Calculated properties

| compound | space group | case | method | remark | result |
|---|---|---|---|---|---|
| cubic Si | Fd-3m, cubic | (111) cleavage with Cu occupying interstitial sites on the fracture plane, 1.95 Cu per nm² or 1 per 4 primitive cells of the plane, neutral cell, cut between atomic planes 2.36 Å apart | r2SCAN meta-GGA | not checked against measurements | rigid ΔW_sep per Cu atom (doped minus pure crystal) -0.89 eV; ideal cleavage strength (rigid separation) 20.2 GPa; relative change in peak traction with respect to the pure crystal -9.4 % |
| gas-phase electron-impact dissociative ionization GeCl3(O2CH) + e⁻ → Cl⁺ + GeCl2(O2CH) + 2e⁻ | - | - | ωB97M-V//ωB97X-D3(BJ) | not checked against measurements | thermochemical threshold Eth(0 K) 16.76 eV |
| CsCl-type IrAl(110) / C11b WSi2(110) junction | - | listed from the bottom up, matched at 11:8 surface cells, strained by up to 1.9%, each crystal's close-packed rows turned from the last one's by 13° | DFT (PBEsol) | the same calculation in r2SCAN missed its lab check; an idealized interface | work of adhesion per unit area for WSi2 atop IrAl 3.28 J m⁻² |
| low-density a-InGaZnO4 (ρ = 5.53 g/cm³) | - | O atom (bonded to 1 In and 2 Ga; 3.63 Å from the defect) at an O vacancy holding two H (charge 0; as two H on metals; the missing O was bonded to 2 In and 2 Zn; nearest metals In at 2.0 Å, Zn at 2.2 Å, In at 2.3 Å, Zn at 2.5 Å and Zn at 3.5 Å) | HSE06 on r2SCAN geometries | such values missed their lab check; a learned potential made the glass | oxygen-17 quadrupolar coupling C_Q 4.20 MHz |
| CsCl-type MgPd | Pm-3m, cubic | r2SCAN structure | r2SCAN with spin–orbit coupling + Boltzmann transport with a constant mean free path | the same calculation in r2SCAN missed its lab check; the lattice has imaginary phonons at 295 K in one or more functionals | apparent carrier concentration from the magnitude of the mean Hall coefficient at 295 K 9.92 ×10²² cm⁻³; Hall mobility per nm of mean free path at 295 K 0.770 cm²/Vs |
| gaseous AlCl3 | - | name: aluminium trichloride | ωB97X-D3(BJ) | - | distance between the central Al atom and a coordinating Cl atom 2.066 Å; bond angle ∠(Cl–Al–Cl) 120 degrees |
| the aqueous cleavage of the Ga-O bond of Ga(OH)2(H2O)-OSn(OH)3 (a cluster model of an oxide of In, Ga, Zn or Sn, such as IGZO or ITO) by oxalic acid | - | 3 further explicit waters, etchant at 1 mol/L, a path on which the metal first binds the new group | ωB97M-V/SMD//B3LYP-D4 | this method missed its lab check; includes the metal's uptake of water; the metal may hold too few waters; forms with a further bridge, which can be much lower, were left out | reactant complex (RC) electronic energy relative to infinitely separated reactants -152.4 kJ mol⁻¹; relative electronic energy of TS1 (Ga–O bond forming, separated reactants = 0) -142.7 kJ mol⁻¹; Eel(INT1, bond intact, new non-water group on the metal) − Eel(separated reactants) -170.3 kJ mol⁻¹; TS2 electronic energy referenced to the free reactants (Ga-O bond-forming step) -158.6 kJ mol⁻¹; electronic energy change from separated reactants to the second intermediate, in which the metal has gained a ligand other than water and the bond is still intact -219.1 kJ mol⁻¹; third-step (Ga–O bond scission) transition-state electronic energy relative to the reactants at infinite separation -160.4 kJ mol⁻¹ |
| an extra Au atom in amorphous Ti42Si8N50 | - | relaxed from the largest voids, mean over sites | r2SCAN meta-GGA | a learned potential made the glass | Bader charge of Au at the transition state of the easiest hop -0.75 e; volume assigned to gold by Bader partitioning at the transition state of the lowest-activation-energy hop 26.3 Å^3; magnetic moment of Au at the easiest hop's saddle 0.0 Bohr magnetons; distance between Au and the closest neighboring atom at the saddle point of the lowest-barrier jump 2.31 Å |
| (10-10)-oriented AlN whose outermost Al atoms each carry one NH2 and whose outermost N atoms each carry one H | - | surface N atom (bonded to 3 Al, and to Al of the adsorbate; 1.7 Å below the adsorbate-free surface's top heavy atom) beside the adsorbed product of the step N-H* + AlMe2Cl → N-AlMeCl* + CH4, coverage 1.08 per nm² | HSE06 ΔSCF on r2SCAN+rVV10 geometries | its lab check passed, but had no case like this; the product may have lower forms | N 1s XPS binding energy referred to the vacuum level of the surface before adsorption and calibrated to a single measured peak 401.14 eV; N 1s chemical shift referenced to the substrate's own N 1s line 0.20 eV |
| gas-phase reaction IrCl3 + H2 → IrHCl2 + HCl | - | - | transition-state theory on CCSD(T)//ωB97M-V | not checked against measurements; the program warned about an electronic state; oxidative addition wasn't searched | log10 of the reaction frequency per molecule (s⁻¹) in 100 Pa of co-reactant at 200 °C 2.6; log10 of the reaction frequency per molecule (s⁻¹) in 100 Pa of co-reactant at 300 °C 3.0; log10 of the reaction frequency per molecule (s⁻¹) in 100 Pa of co-reactant at 400 °C 3.3 |
| rutile cell of 8 TiO2 formula units with substitution of 1 Al for Ti and 1 F for O | - | lowest arrangement found, (110) film clamped to the lattice of RuO2, space group Cm, the ideal rutile cell's axes a ≤ b | DFT-LDA | the same calculation in r2SCAN+rVV10 missed its lab check; the cell is polar, so this may be a frozen ferroelectric's response; r2SCAN+rVV10 missed a lab check of how strain shifts anatase's soft mode; undoped rutile TiO2 comes out much too soft | soft-mode frequency (E ∥ a) 57 cm^-1; soft-mode wavenumber along b 57 cm^-1; frequency of the c-polarised soft phonon 107 cm^-1; ratio of the soft-mode dielectric strength to the ionic permittivity along a 0.24; fractional soft-mode contribution to ε_ion along b 0.24; fraction of the c-axis ionic permittivity due to the soft mode 0.67 |
| CH3CH2CH2CH3 adsorbed on Al/Sc-terminated Al3Sc(111) | - | - | rev-vdW-DF2 | - | adsorbate C–C bond length 1.53 Å |
| interstitial O in amorphous In-Ga-Zn oxide (In:Ga:Zn = 1:4:1) | - | at a site where it rests at charge 0 as a peroxide ion, with O bonded to Ga at 1.84 Å, Zn at 2.04 Å, and O bonded to In at 2.22 Å, Ga at 2.28 Å, Fermi level at the conduction band minimum, against ½O2 | HISS | a learned potential made the glass; not checked against measurements, and a related check on crystals missed; a single hole may be bound too weakly; one site in one model; includes a lasting rearrangement of the glass; a lower form of another sort isn't counted | formation energy at charge -1 -0.11 eV |
| Ni(dmap)2 adsorbed on Ni(111) | - | dmap: 1-dimethylamino-2-propoxide | rev-vdW-DF2 | - | vibrational zero-point energy change accompanying adsorption -0.07 eV; total net Bader charge summed over the adsorbate atoms -0.20 e; work-function difference between the surface with and without the adsorbate, one adsorbate per 1.32 nm² -1.81 eV; highest-frequency harmonic mode of the adsorbate 3059 cm^-1 |
| CH3CCH adsorbate on NbSi2(10-12), Si-terminated | - | - | optB88-vdW//rev-vdW-DF2 | the same calculation in rev-vdW-DF2 missed its lab check | E_ads (negative if bound) -2.50 eV; formation energy relative to CH4(g) and H2(g) 2.27 eV |
| zinc-blende phase of AlN in which beryllium substitution for 12.5% of the cations is compensated by vacancies on 4.17% of the nitrogen sublattice | - | stress-free, one quasi-random Al42Be6N46 cell | r2SCAN+rVV10 | not checked against measurements | energy relative to the wurtzite-type (B4) structure 85.5 meV per formula unit |
| clean copper (100) surface | - | reaction HfCl4 → HfCl3* + Cl*, 1.01 nm² cell, gas at 10 Pa | transition-state theory on optB88-vdW//r2SCAN+rVV10 | r2SCAN+rVV10 missed its lab check on sticking probabilities; the product can fall back, so it assumes a further step that takes 1 s | log10 of the net turnover frequency in s⁻¹ at 150 °C, neglecting competing reactions -1.9; log10 of the net turnover frequency in s⁻¹ at 250 °C, neglecting competing reactions -3.7; log10 of the net turnover frequency in s⁻¹ at 350 °C, neglecting competing reactions -5.0; log10 of the net turnover frequency in s⁻¹ at 450 °C, neglecting competing reactions -6.0 |
| CuCl surface with (110) orientation | - | reaction Cu* + Cl* + NH3(g) → Cu vacancy + Cu(NH2)(g) + HCl(g) at a top Cu atom (originally bonded to 3 Cl), 1.60 nm² cell | RPBE//r2SCAN+rVV10 | r2SCAN+rVV10 missed its lab check on which materials etch; the whole slab distorted, so it may not be the real surface | ΔE_rxn per atom removed (overall reaction) 2.92 eV |
| gas-phase dissociative ionization e⁻ + PH2(OSiMe3) → PH(OSiMe3)⁺ + H + 2 e⁻ | - | - | r2SCAN-D4//ωB97X-D3(BJ) | not checked against measurements | thermochemical threshold Eth(0 K) 10.69 eV |
| α-cristobalite SiO2(101) with 2.4 OSiMe3 and 2.4 OH per nm² | - | O atom (in O3; bonded to 2 O) of reacted O3 (turned into CH3O3 (with CH3 from the slab, on Si)), coverage 0.61 per nm² | r2SCAN on r2SCAN+rVV10 geometries | one of several forms of this termination; other products may be lower | initial-state Bader charge of O (no core hole) -0.06 e |
| interstitial boron just below the aluminum (111) surface | - | 2.0 B atoms/nm², most stable site up to 2.15 Å deep | rev-vdW-DF2 | - | largest atomic displacement in the host lattice 0.17 Å; deformation energy E_def of the host lattice 0.36 eV |
| Si2H6* dissociation to SiH3SiH2* + H* on Si/Ru(0001) with 11.8 Si atoms/nm² | - | 1.02 nm² cell | optB88-vdW//rev-vdW-DF2 | not checked against measurements; the surface itself rearranges; the layer rearranges into a lower form than its reference; the layer has a lower arrangement that the search missed | reaction energy with each species adsorbed separately -1.45 eV |
| WN/o-Hf0.5Zr0.5O2/WN stack in short circuit ((001)-oriented Pca2_1 film, N-terminated (0001) electrodes) | - | 8 cation planes thick, ordered alloy, NiAs-type WN strained to fit the film, abrupt single-domain model, polarization counted from cubic fluorite | PBEsol on r2SCAN+rVV10 geometries | the same calculation in r2SCAN+rVV10 missed its lab check; the electrode is strained by up to 7.2%; the relaxation didn't fully converge; an electrode reconstructed; includes any change in the interface's bonding | electron barrier with polarization pointing away from the electrode minus that with it pointing toward the electrode -1.35 eV |
| AlH2(CH2CHCH2)* → AlH2* + CH2CHCH2* on Al/Ir-terminated IrAl(110) | - | - | optB88-vdW//rev-vdW-DF2 | the same calculation in rev-vdW-DF2 missed its lab check; a bond is so stretched that an adsorbate may be little more than its pieces; the barrier may be far too high, as the path may not begin at the reactant's lowest pose; an earlier saddle may be higher | activation energy from the adsorbed reactant 1.30 eV |